Simulation summary

| compound | symmetry | system | functional | strain energy [meV/atom] | mean biaxial stress (tension positive) [GPa] |
|---|---|---|---|---|---|
| rhombohedral Mg6ZnO7 | R-3m | -2.25% biaxial strain in (10-10), no Poisson relaxation | PET-MAD-S 1.6 (machine-learned potential) | 12.95 | -10.40 |